Compound & Symmetry & Case & Theory & Remark & Result \\
\hline
ordered Ba₀.₅Ca₀.₅AgAs & P-3m1 & (11-20) biaxial strain, ε = +1% & PET-MAD-S 1.6 (machine-learned potential) & - & volume per atom 25.2 Å³/atom \\
chalcopyrite AgInS2 & I-42d & +4.5% shear strain between [100] and [001] & r2SCAN+D3(BJ) & - & E_strain 3.005 meV atom⁻¹; shear stress 0.898 GPa \\
RbCs₂P & Fm-3m & - & DFT (PBEsol) & - & softest optical mode frequency at q = 0 (negative if unstable) 55.69 cm⁻¹; ne − no 0.000 \\
C₂INO & P-1 & - & r2SCAN+D3(BJ) & - & heat of formation 0.04 eV atom⁻¹ \\
Na₂TiCl₆ & P-3m1 & - & DFT (PBEsol) & doubtful: two programs disagree under PBEsol & ne − no -0.121 \\
Hf3CO2 & Immm & -1% biaxial strain in the (001) plane & DFT (PBEsol) & - & volume per atom 11.7 Å³/atom \\
Ti₆Ga₂N & P-3m1 & - & vdW-DF2 & - & volume per atom 15.7 Å³/atom \\
ordered CuGaS₀.₅Te₁.₅ & C2 & applied [100]–[010] shear of +3.6% & HSE06 hybrid DFT & - & average nearest-neighbor distance 2.431 angstrom; distance from copper to the closest atom in its first coordination shell 2.318 angstrom; maximum first-shell bond length around copper 2.657 angstrom \\